Compound  Symmetry  Case  Method  Remark  Substitutional energy [eV]
Ge3Sn  P-1, No. 2  In dopant on a Sn site (In(Sn)) (next to 2 Ge and 2 Sn), 1 in 8  BEEF-vdW  doubtful: it includes the strain energy of another functional's geometry  0.20